orthorhombic tungsten telluride in Pmn21, No. 31 by PBE+U => spin moment of W 2.69 μB
monoclinic WO2 in P21/c by rev-vdW-DF2 => spin moment of W 0.00 μB